Computed values

NbAl3 in I4/mmm, Au on Nb's site
functional: RPBE on r²SCAN geometries
remark: not checked against measurements
defect formation energy of dissolved Au, chemical potentials fixed by bulk Au and bulk Nb: 1.83 eV

hexagonal La2O3 in P-3m1, Al on La's site next to F on O's site, charge +1, at a 6-fold site of O, Cs symmetry, atom: the defect's Al, with 4 O as neighbours
functional: r²SCAN
Einstein wavenumber ν̃_E in the stiffest direction with the remaining atoms held fixed: 505 cm-1
second-highest vibrational wavenumber from the single-atom partial Hessian (all other atoms frozen): 502 cm-1
single-atom vibrational frequency in the softest direction with all other atoms frozen: 454 cm-1

α-cristobalite SiO2(101) with 4.9 single silanols per nm², band of the bend of OH bonded to In (mixed with the torsion of OH bonded to Si; Si-O stretch of OH bonded to In and Si; 2 modes per cell) at the reacting site before the step In-O-H* + HfCl4 → In-O-HfCl3* + HCl (earlier: InMe3 binds at O-H and loses Me as CH4, then H2O replaces the grafted group's Me with OH, releasing CH4 (twice)), 1.6 nm² cell
functional: r²SCAN+rVV10
remark: such values missed their lab check in r2SCAN+rVV10
harmonic vibrational frequency (intensity-weighted average): 866 cm-1
harmonic frequency with H replaced by D: 654 cm-1

BH2 adsorbed on Ir(111) precovered with 1.9 hfac per nm², 1.61 nm² cell, hfac: hexafluoroacetylacetonate
functional: rev-vdW-DF2
net charge of the adsorbed species by Bader analysis: 0.22 e
adsorbate-induced work function change: -0.07 eV
upper end of the adsorbate's harmonic vibrational spectrum: 1818 cm-1

O vacancy plus H close to the interface between Al2SiO5 and the (0001) face of GaN, 1.1 Å from the N-face GaN (000-1) interface (interface 2) into the amorphous Al2SiO5
functional: r²SCAN
remark: one site in one model; shallow levels aren't counted; the passivant doesn't stay bonded at the defect; includes a wider rearrangement of the stack; its depth differs with its charge
equilibrium charge state with EF = E_VBM of GaN: 3 e
most stable defect charge when the Fermi energy is at the bottom of the GaN conduction band: 1 e

bare Cu(111) slab, surface Cu atom (bonded to 9 Cu, and to Si of the adsorbate; level with the adsorbate-free surface's top heavy atom; one of 2 alike) beside the adsorbed product of the step SiH3* → SiH2* + H* (earlier: SiH4 dissociates at its bond to H), surface concentration Γ = 1.14 nm⁻²
functional: RPBE ΔSCF on r²SCAN+rVV10 geometries
remark: its lab check passed, but had no case like this; the product may have lower forms
Cu 2p3/2 BE (vs. EF, one-point calibration to experiment): 933.03 eV
EB(Cu 2p3/2) − EB(substrate Cu 2p3/2): 0.22 eV

the gas-phase ion-pair formation e⁻ + MoO2(NH2)(iPr-amd) → MoO2(iPr-amd)⁺ + NH2⁻ + e⁻, iPr-amd: N,N'-diisopropylacetamidinato
functional: B2GP-PLYP-D3(BJ)//ωB97X-D3(BJ)
remark: not checked against measurements
thermochemical reaction threshold ΔE(0 K): 9.11 eV

amorphous GeSe2, one triplet O2 molecule, at one cell's lowest site, centred 3.42 Å from the nearest atom of the undisturbed glass, closest contact O to Se 3.30 Å
functional: rev-vdW-DF2 on r²SCAN+rVV10 geometries
remark: not checked against measurements; a learned potential made the glass; the search can miss sites where the gas takes an electron or reacts
ΔE_sol (free gas → dissolved state, negative if exothermic): -0.26 eV

isolated Nb adatom on a 1T-SnS2 monolayer
functional: r²SCAN+rVV10
remark: this method missed its lab check on barriers; a lower route may have been missed
lowest hopping diffusion barrier: 1.145 eV

a-InGaZnO (In:Ga:Zn = 10:1:1), O atom (neighbours Ga at 1.92 Å (which has 4 O), In at 2.10 Å (6 O), In at 2.13 Å (5 O); 2.61 Å from the defect) at interstitial H (charge -1; as H on metal; nearest metals Ga at 1.6 Å, In at 2.9 Å, In at 3.1 Å, Zn at 3.2 Å and In at 3.3 Å)
functional: r²SCAN
remark: not checked against measurements; a learned potential made the glass; the structure isn't a minimum in HSE06; usually not the lowest form at this charge; without the cell's charged background, about 0.2 eV higher per unit of positive charge; with the core hole its sign may differ
initial-state contribution to the O 1s binding energy shift from the average over O atoms in the defect-free film: -0.12 eV
initial-state chemical shift of the O 1s XPS binding energy from the same atom's defect-free value: -0.51 eV

F-43m BAs host with silicon incorporated at 1.56% of the arsenic lattice positions (5.7×10²⁰ cm⁻³), without spin-orbit coupling, periodic arrangement of neutral dopant atoms, undoped bulk r2SCAN cell dimensions
functional: r²SCAN
remark: the same calculation in HSE06 missed its lab check
calculated dopant-induced band-gap change ΔEg between host-derived band edges: -0.038 eV

TiSi in Pnma, dissolved Zr, rich limits set by the pure elements or spontaneous vacancies, ignoring other compounds
functional: optB86b-vdW on r²SCAN geometries
remark: the same calculation in r2SCAN missed its lab check
activation energy for Ti-vacancy-mediated diffusion at equilibrium under Ti-rich conditions, referenced to the most stable site: 6.62 eV
Q (V_Ti mechanism, equilibrium, Si-rich, from the most stable site): 5.07 eV